Computed values

formula & system & functional & average W–F bond length [Å] & average W–O distance to the oxo ligands [Å] & mean W–O(hydroxo) distance [Å] & mean bond length ⟨W–Ow⟩ [Å] & no. of H-bonds donated to outer H₂O & number of hydrogen bonds donated to the solute by outer-shell water molecules \\
\hline
aqueous [WOF3(OH)(H2O)] complex & octahedral structure, 2S + 1 = 1 & B3LYP-D4/C-PCM with 12 explicit outer waters & 1.919 & 1.713 & 1.838 & 2.268 & 3 & 2 \\